DFT results

V_O with 2 added H near the a-Al2O3/a-SiO2 interface (a-Al2O3 side of interface 1, d = 2.6 Å) was studied in DFT-HSE06 (remark: one site in one model; the passivant doesn't stay bonded at the defect; includes a wider rearrangement of the stack; an unsure charge correction; this method missed its lab check), where its transition level above valence band of amorphous Al2O3 (+4/+2) equals 1.77 eV.